Computed values

compound & symmetry & functional & La 5d projected DOS at the Fermi level (states/eV per La atom) & La 4f projected DOS at the Fermi level (states/eV per La atom) & Pt 5d projected DOS at the Fermi level (states/eV per Pt atom) & Cu 3d projected DOS at the Fermi level (states/eV per Cu atom) \\
\hline
La3PtCu3 & No. 44 & r²SCAN & 1.27 & 0.11 & 0.14 & 0.085 \\